First-principles data

1. single F atom adsorbed on Mo(110): r²SCAN+rVV10 distance to the nearest Mo atom (at its lowest site) 2.13 Å, height above the clean surface's outermost atom (at its lowest site) 1.48 Å, Bader charge (at its lowest site) -0.75 e, magnitude of its Hirshfeld spin moment (at its lowest site) 0.00 μB
2. one copper adatom on a 1×1 commensurate molybdenum overlayer two atomic layers thick on W(110): r²SCAN+rVV10 (remark: the added element's arrangement is assumed) distance to the nearest Mo atom (at the easiest hop's saddle) 2.48 Å, height above the clean surface's outermost atom (at the easiest hop's saddle) 2.01 Å, Bader charge (at the easiest hop's saddle) -0.24 e, magnitude of its Hirshfeld spin moment (at the easiest hop's saddle) 0.00 μB